{"compound": "amorphous InGaZnO4 (cooled at 3 K/ps)", "system": "O atom (bonded to 2 In and 2 Ga at 1.91 to 2.43 Å), defect-free, quenched sample 4", "method": "r2SCAN with semicore states", "remark": "such values missed their lab check; a learned potential made the glass; the sign means little, as η is near 1", "¹⁷O quadrupolar coupling constant C_Q [MHz]": 2.67}